Compound & Symmetry & Theory & E_MCA [meV per magnetic atom] \\
\hline
SrMnF4 & Cmcm, #63 & r²SCAN + spin-orbit coupling & 0.012 \\
MgIrAsO6 & P-31c, #163 & r²SCAN + spin-orbit coupling & -2.8 \\
MgFe2O4 & P4122, #91 & r²SCAN + spin-orbit coupling & 0.021 \\
Ti2FeRhSb2 & R3m, #160 & r²SCAN + spin-orbit coupling & -0.14 \\
LaCo2SiP & I4mm, #107 & r²SCAN + spin-orbit coupling & -0.29 \\
eta-Mn3N2 & - & r²SCAN + spin-orbit coupling & -0.20 \\
FePt6Au & P4/mmm, #123 & r²SCAN + spin-orbit coupling & 1.1 \\
Ti2VZnC & P4/mmm, #123 & r²SCAN + spin-orbit coupling & 0.0047 \\
Fe2CoPt3 & Cmmm, #65 & r²SCAN + spin-orbit coupling & 1.6 \\
HfNb2Co9 & R-3m & r²SCAN + spin-orbit coupling & 0.28 \\